Crystal; Case; Functional; Remark; Oxygen-17 quadrupolar coupling C_Q [MHz]; Asymmetry parameter of the nuclear quadrupole interaction
InGaZnO4 (amorphous, low density, 5.53 g/cm³); "O atom (bonded to 2 Ga; 3.93 Å from the defect) at an O vacancy holding one H (charge -1; as H on metal; the missing O was bonded to 1 In and 2 Zn; nearest metals Zn at 1.2 Å, In at 1.9 Å, Zn at 2.1 Å, Ga at 3.1 Å and Zn at 3.7 Å)"; r2SCAN; "such values missed their lab check; a learned potential made the glass; metals trap two of the electrons, and in HSE06 such forms are almost never as stable as charge +1; includes a lasting rearrangement of the glass; the sign means little, as η is near 1"; 5.40; 0.97